DFT results

- gas-phase ion-pair formation e⁻ + PH(NMe2) → PH⁻ + NMe2⁺ (rearranged) + e⁻: ωB97M-V//ωB97X-D3(BJ) (remark: not checked against measurements) reaction threshold energy from thermochemistry at 0 K 7.73 eV